Computed values

TeTi3 (Pm-3m) | r2SCAN+rVV10 (remark: doubtful: it includes the strain energy of another functional's geometry) | E − E(Pm-3n) 49.22 meV atom⁻¹